Computed values

Experiment gives bulk LaLuO3 (perovskite, Pnma) an optical gap of 5.6 eV. Within HSE, the (11-20) surface of LaLuO3 (space group P3m1) (7.5 Å film) is found to have a calculated band gap of 3.9 eV.